Simulation summary

C₃Nb₂Ta (P-3m1) by DFT-PBE -> density of states N(E) averaged over approximately EF ± 0.2 eV 0.327 states/eV per atom
NiO, atomically thin sheet, at the lattice parameters of SnO by WC (remark: doubtful: the cell isn't fully relaxed) -> density of states N(E) averaged over approximately EF ± 0.2 eV 1.592 states/eV per atom, spin polarization near EF -10.39 %, largest on-site spin moment 1.025 μ_B
HfW₄Zr (F-43m) by WC -> density of states N(E) averaged over approximately EF ± 0.2 eV 0.438 states/eV per atom
B2 GaRu (Pm-3m) by revPBE -> density of states N(E) averaged over approximately EF ± 0.2 eV 0.975 states/eV per atom, ⟨vF⟩ 4.470 10⁵ m/s, C11 262.7 GPa
SeTeW (P3m1) by LDA (VWN) (remark: doubtful) -> density of states N(E) averaged over approximately EF ± 0.2 eV 0.292 states/eV per atom
VZrRuN3 (P-6) by vdW-DF-C09 -> density of states N(E) averaged over approximately EF ± 0.2 eV 0.567 states/eV per atom
BaLi₂RbSe₄ (I4mm) by DFT-PBEsol (remark: doubtful) -> density of states N(E) averaged over approximately EF ± 0.2 eV 0.233 states/eV per atom
Cl₂P₂RuW (P-6m2) by DFT-r2SCAN -> density of states N(E) averaged over approximately EF ± 0.2 eV 0.441 states/eV per atom